DFT results

[mBJ] tetragonal Al₄GaN₅ (I4/m), -4.5% [100] uniaxial strain, lateral dimensions fixed: me* = 0.43 m_0
[LDA] MoSeTe (Cm), -1% biaxial strain in the (100) plane (remark: doubtful): me* = 0.49 m_0
[r²SCAN+D3(BJ)] triclinic C₈H₅ClN₄ (P1̄) (remark: doubtful): me* = 2.31 m_0
[GGA-PBEsol] monoclinic HgLi₂SiS₃Se (Cc): me* = 0.18 m_0